Calculated properties

formula & symmetry & system & method & remark & result \\
\hline
titanium tungsten niobium selenide TiW$_{2}$NbSe$_{8}$ & P$\bar{6}$m2 & substitutional tantalum impurity at the tungsten site, 1 of 8 replaced & OFR2 & doubtful: the cells may differ in a second way, such as a distortion that only some of them made, so their differences needn't come from the stated change & density of states within about 0.4 eV of the Fermi level 0.417 states/eV per atom \\
lanthanum zinc aluminum germanide La$_{2}$Zn$_{3}$AlGe$_{4}$ & C222 & - & r2SCAN+rVV10 & - & density of states within about 0.4 eV of the Fermi level 0.360 states/eV per atom \\
LaAlGe & P63/mmc & Zr substituting for La (site 1 of 2), 1 in 12 & DFT (PBEsol) & - & density of states within about 0.4 eV of the Fermi level 0.396 states/eV per atom \\
TaW2MoS8 & P1 & - & DFT-LDA & - & density of states within about 0.4 eV of the Fermi level 0.264 states/eV per atom \\
Nb$_{3}$Rh intermetallic & Pm$\bar{3}$n & - & HSEsol & - & density of states within about 0.4 eV of the Fermi level 0.556 states/eV per atom \\
titanium nickel silicide TiNi$_{3}$Si$_{8}$ & C2/m & - & OFR2 & - & density of states within about 0.4 eV of the Fermi level 0.386 states/eV per atom \\
manganese tin selenide MnSnSe$_{4}$ & P$\bar{1}$ & - & HSE06 hybrid DFT & - & density of states within about 0.4 eV of the Fermi level 0.138 states/eV per atom; spin polarisation near the Fermi level 69.62 %; largest spin moment on one atom 3.816 μB \\
AuAl & Pnma & Zn substituting for Al, 6.25% Zn & DFT (PBEsol) & - & density of states within about 0.4 eV of the Fermi level 0.236 states/eV per atom \\
Pt3Ni3Ge4 & Amm2 & - & DFT (PBEsol) & - & density of states within about 0.4 eV of the Fermi level 0.404 states/eV per atom \\
Ge3BiGaTe6 & Cm & neutral Ge vacancy (site 2 of 3), 33-atom cell & DFT-LDA & - & density of states within about 0.4 eV of the Fermi level 0.390 states/eV per atom \\
V$_{6}$CrGa intermetallic & Pm$\bar{3}$ & - & DFT (PBEsol) & - & density of states within about 0.4 eV of the Fermi level 1.044 states/eV per atom; shear modulus (Hill average) 84.45 GPa; Young's modulus (Hill average) 222.3 GPa; elastic constant C11 333.7 GPa; elastic constant C12 135.0 GPa; elastic constant C44 75.76 GPa \\
Sr2MgRhO6 & R-3 & Na substituting for Sr, 1 in 6 & DFT (PBEsol) & not the ground state; doubtful & density of states within about 0.4 eV of the Fermi level 0.547 states/eV per atom; spin polarisation near the Fermi level -0.19 %; net spin moment of the cell 1.986 μB; largest spin moment on one atom 0.888 μB \\